the gas-phase dissociation Ta(NEt)Cl3 → Ta(NEt)Cl2 + Cl was studied in CCSD(T)//ωB97X-D3(BJ) (remark: not checked against measurements), where its bond dissociation energy at 0 K equals 4.87 eV. the gas-phase dissociation LaCp2(SH) → LaCp2 + SH was studied in B2GP-PLYP-D3(BJ)//ωB97X-D3(BJ) (remark: not checked against measurements), where its bond dissociation energy at 0 K equals 4.11 eV. the gas-phase dissociation SbMe2(OSiMe3) → SbMe2 + OSiMe3 was studied in B2GP-PLYP-D3(BJ)//ωB97X-D3(BJ) (remark: not checked against measurements), where its bond dissociation energy at 0 K equals 3.81 eV. Within PBE0-D3(BJ)//ωB97X-D3(BJ), the gas-phase dissociation CoFCl(tmeda) → CoCl(tmeda) + F (tmeda: tetramethylethylenediamine) (remark: not checked against measurements) is found to have a bond dissociation energy at 0 K of 5.12 eV. Within CCSD(T)//ωB97X-D3(BJ), the gas-phase dissociation La(NH2)(OEt)2 → La(NH2)(OEt) + OEt (remark: not checked against measurements; a structure keeps a stray imaginary mode) is found to have a bond dissociation energy at 0 K of 4.73 eV. the gas-phase dissociation SiCl3(iPr-amd) → SiCl3 + iPr-amd (iPr-amd: N,N'-diisopropylacetamidinato) was studied in ωB97M-V//ωB97X-D3(BJ) (remark: not checked against measurements), where its bond dissociation energy at 0 K equals 4.36 eV. Within PBE0-D3(BJ)//ωB97X-D3(BJ), the gas-phase dissociation Pt(OH)(acac) → Pt(acac) + OH (acac: acetylacetonato) (remark: not checked against measurements) is found to have a bond dissociation energy at 0 K of 3.58 eV. Within ωB97M-V//ωB97X-D3(BJ), the gas-phase dissociation Hf(OMe)4(NMe3) → Hf(OMe)4 + NMe3 (remark: not checked against measurements) is found to have a bond dissociation energy at 0 K of 0.81 eV. the gas-phase dissociation SbH2(NHtBu) → SbH(NHtBu) + H was studied in PBE0-D3(BJ)//ωB97X-D3(BJ) (remark: not checked against measurements), where its bond dissociation energy at 0 K equals 2.55 eV. the gas-phase dissociation Ti(SiH3)(NMe2)3 → Ti(NMe2)3 + SiH3 was studied in PBE0-D3(BJ)//ωB97X-D3(BJ) (remark: not checked against measurements), where its bond dissociation energy at 0 K equals 2.42 eV. the gas-phase dissociation GeMe3(dmp) → GeMe2(dmp) + CH3 (dmp: 3-dimethylaminopropyl) was studied in PBE0-D3(BJ)//ωB97X-D3(BJ) (remark: not checked against measurements), where its bond dissociation energy at 0 K equals 3.28 eV. Within PBE0-D3(BJ)//ωB97X-D3(BJ), the gas-phase dissociation LaEt2(OH) → LaEt(OH) + C2H5 (remark: not checked against measurements) is found to have a bond dissociation energy at 0 K of 2.43 eV.